DFT results

rhombohedral ordered Mg0.8Zn0.2Te in No. 160 by DFT (PBEsol) → lowest optical phonon at the zone centre (negative if imaginary) 23.19 cm⁻¹
Al2AsSb in P-4m2 by DFT-LDA → lowest optical phonon at the zone centre (negative if imaginary) 76.25 cm⁻¹
RbCaCO3F in P-6m2 by DFT-LDA → shear modulus (Hill average) 30.12 GPa, Young's modulus (Hill average) 78.55 GPa, elastic constant C11 116.2 GPa, elastic constant C12 39.81 GPa, elastic constant C13 40.29 GPa
cubic ZnZr3C in No. 221 by HSE03 (remark: without LO-TO splitting) → top optical phonon 625 cm-1